Computed values

DFT-r2SCAN predicts that NbWIr2 in Pmmm, No. 47 has a density of states within about 0.4 eV of the Fermi level of 0.672 states/eV per atom. MS-PBEl predicts that V4GaPb in P4/mmm, No. 123 has a density of states within about 0.4 eV of the Fermi level of 0.742 states/eV per atom. HSE06+D3(BJ) gives lanthanum diiodide in Cm, No. 8 a density of states within about 0.4 eV of the Fermi level of 0.774 states/eV per atom. DFT-r2SCAN predicts that W substituting for Nb (next to 2 Au and 12 Nb) in Nb3Au2 in I4/mmm (6.67% W) has a density of states within about 0.4 eV of the Fermi level of 0.597 states/eV per atom. DFT-HSE06 gives a neutral Ag vacancy (site 3 of 4) in Ag2Al in Cm (36-atom cell) a density of states within about 0.4 eV of the Fermi level of 0.245 states/eV per atom. optB88-vdW predicts that Au substituting for Zn (next to 8 Mg and 4 Zn) in Mg5Zn3 in C2/m (1 in 12) (remark: doubtful) has a density of states within about 0.4 eV of the Fermi level of 0.301 states/eV per atom. r2SCAN+SOC gives Ta replacing Hf (Ta_Hf) (site 4 of 4) in Hf7C3 in R-3m, No. 166 (1 out of 28) a density of states within about 0.4 eV of the Fermi level of 0.561 states/eV per atom. r2SCAN+rVV10 gives CrGeO4 in I41md a density of states within about 0.4 eV of the Fermi level of 0.159 states/eV per atom, a spin polarisation near the Fermi level of 99.08 % and a largest spin moment on one atom of 1.897 μB.